Calculated properties

Calculations on the Se_Sb defect in cubic NaHgPbSb (No. 216) (site fraction 1/8) with r2SCAN+rVV10 yield a substitution energy E_sub of -0.63 eV.

Calculations on the Sb_Ge defect (site 4 of 4) in triclinic Si₅CGe₄ (No. 1) (site fraction 1/12) with rMS-RPBEl (remark: doubtful: it includes the strain energy of another functional's geometry) yield a substitution energy E_sub of 1.08 eV.

With PET-OMat-S (machine-learned potential), we obtain for As substituting for P in Ti4P3 (I-43d) (1 in 12) a substitution energy E_sub of 0.70 eV.

With GAM, we obtain for the Al_Ga defect in tetragonal ScZn₂Ga₂ (No. 139) (site fraction 1/10) (remark: doubtful: it includes the strain energy of another functional's geometry) a substitution energy E_sub of 0.45 eV.